## aqueous Si-Sn scission with HF₂⁻ as the etching species (SiH₃-SnH₃ cluster for SiGeSn), 3 additional explicit water molecules, 1 M etchant, associative mechanism
ωB97M-V/SMD//B3LYP-D4 results
remark: this method missed its lab check
G(reactant complex) − G(separated reactants) at 25 °C: 29.6 kJ mol⁻¹
activation free energy from the separated reactants to the first transition state (Si–F bond formation) at 25 °C: 59.9 kJ mol⁻¹
Gibbs free energy of the first intermediate (adduct) relative to the separated reactants at 25 °C: 38.9 kJ mol⁻¹
ΔG(separated reactants → Int2) at 25 °C, with the bond cleaved and a new substituent on the central atom: 38.2 kJ mol⁻¹
ΔG(isolated reactants → IM3) at 25 °C (bond broken and new group on the center in IM3): 30.2 kJ mol⁻¹
G(TS4) − G(separated reactants) for H transfer at 25 °C: 42.5 kJ mol⁻¹

## wet-etch step in which HF and H₃O⁺ in water jointly break the Nb-O bond of the Nb₂O₅ cluster model NbO(OH)₂-ONbO(OH)₂, 3 additional explicit water molecules, 1 M preassociated etchant, incoming ligand binds to the metal first
ωB97M-V/C-PCM//B3LYP-D4 results
remark: this method missed its lab check; the metal has fewer neighbors than in many solids, so may react far more easily than its film; the metal may hold too few waters; ωB97M-V's barriers on metals are below measured ones; forms with a further bridge, which can be much lower, were left out
Gibbs free energy barrier at 25 °C (largest rise from the reactants or any preceding minimum): 36.4 kJ mol⁻¹
log10(k_Eyring/s⁻¹) per bond at 25 °C with 1 mol/L pre-associated etchant: 6.4

## post-reactive complex for PtCl₂(CO)₂ + AlI₃ → PtClI(CO)₂ + AlClI₂ (ligand exchange, gas phase), S = 0
r²SCAN-D4//ωB97X-D3(BJ) results
remark: not checked against measurements
relative enthalpy ΔH at 298 K (isolated reactants taken as zero): -121.2 kJ mol⁻¹

## Ge(GeH₃)₂(OH)-H + CH3CO3H reaction (Ge–H oxidation in water, Ge cluster model), single-step oxidation in 1 M etchant, 3 extra water molecules treated explicitly
r²SCAN-D4/SMD//B3LYP-D4 results
remark: this method missed its lab check
G(reactant complex) − G(separated reactants) at 25 °C: 15.0 kJ mol⁻¹
Gibbs free energy of the transition state (Ge–O and H–O formation, Ge–H and O–O cleavage) relative to the separated reactants at 25 °C: 52.8 kJ mol⁻¹
relative free energy of the product complex (PC) at 25 °C, with the sum of the isolated reactants set to zero: -363.8 kJ mol⁻¹